| Crystal | System | Functional | Remark | Adsorbate-induced shift in the spin moment of the FM slab [μB per molecule] |
|---|---|---|---|---|
| bare Ni(111) surface | ordered monolayer of the phosphonic acid C6H7O3P (R-PO(OH)2 → RPO3H* + ½ H2, R = phenyl), 4.81 molecules/nm², 2 per cell | rev-vdW-DF2 | not checked against measurements; uncertain by about 0.2 μB | 0.2 |
| bare Co(0001) surface | ordered monolayer of the phosphonic acid C18H39O3P (R-PO(OH)2 → RPO3H* + ½ H2, R = octadecyl), 3.81 molecules/nm², 1 per cell | BEEF-vdW on rev-vdW-DF2 geometries | not checked against measurements; uncertain by about 0.2 μB | 0.1 |